DFT results

| compound | symmetry | case | theory | specific surface energy [J/m2] |
|---|---|---|---|---|
| SrCaIn4Sb2As2 | P21/m | (001) surface | r2SCAN+rVV10 | 0.8 |